Simulation summary

r2SCAN meta-GGA run on PdNiSi2 in P4mm, tetragonal finished: calculated band gap = 0.0 eV
HSE06 hybrid DFT run on TiZrAs2(11-20) surface in P63mc, hexagonal, 7.4 Å film finished: calculated band gap = 0.0 eV